Calculated properties

At the DFT-PBE level, Al1 P3 Si1 [Pnma, No. 62] shows a magnetic moment of 0.00 μB/atom.
At the r²SCAN+U level, Al2 Co1 Fe3 O8 [C222₁, No. 20] shows a magnetic moment of 0.21 μB/atom.
According to r²SCAN+rVV10, ClO2F [Cc] has a volume of 15.3 Å³/atom.
At the DFT (r2SCAN) level, Cl3 Cu1 Rb1 [Pnma, No. 62] (remark: the magnetic order is undecided) shows a largest atomic moment of 0.59 μB, a magnetisation of 0.09 T and a lead of parallel spins over the best other order of 2 meV per magnetic atom.
According to DFT-PBE, cubic perovskite CsSnBr₃ has a formation energy of -1.24 eV/atom.
At the r²SCAN+U level, Al1 Fe1 H2 O4 [Fdd2, No. 43] shows a largest atomic moment of 3.94 μB, a magnetisation of 0.00 T and a lead of parallel spins over the best other order of -128.1 meV per magnetic atom.
According to DFT (r2SCAN), GdFe3CoB [P6/mmm] has a largest atomic moment of 7.32 μB, a magnetisation of 0.15 T, a size of the spin polarisation at Fermi level of 30 % and a lead of parallel spins over the best other order of -83 meV per magnetic atom.
According to r²SCAN+U, MnFe2O2F4 [P-421m] has a density of 4.38 g/cm³.
At the DFT-PBE level, B3 Gd1 Ta1 [P2₁/m, No. 11] shows a largest atomic moment of 6.93 μB, a magnetisation of 0.00 T, a size of the spin polarisation at Fermi level of 0.0 % and a lead of parallel spins over the best other order of -6 meV per magnetic atom.
According to r²SCAN+U, Ce1 O6 Sc2 Y1 [P2₁/m, No. 11] (remark: the magnetic order is undecided) has a magnetic moment of 0.00 μB/atom.
At the r²SCAN+rVV10 level, Cl3 Zr1 [Pmmn, No. 59] shows a magnetic moment of 0.00 μB/atom.
At the r²SCAN+rVV10 level, Cr3Te4 [R-3m] shows a formation energy of -0.40 eV/atom.
According to DFT (r2SCAN), Br1 Cl1 Eu2 F2 [Pmma, No. 51] (remark: the magnetic order is undecided) has a largest atomic moment of 6.78 μB, a magnetisation of 1.33 T and a lead of parallel spins over the best other order of 0.0 meV per magnetic atom.
At the DFT-PBE level, MoRe [Pm-3m] shows a magnetic moment of 0.00 μB/atom.
According to hybrid DFT (HSE06), RaBa2Sb2 [P-3m1] has a computed least direct gap of 1.06 eV.
According to DFT (r2SCAN), Li1 O6 Ti2 V2 [C2/m, No. 12] has a density of 4.68 g/cm³ and a cohesive energy of 6.21 eV/atom.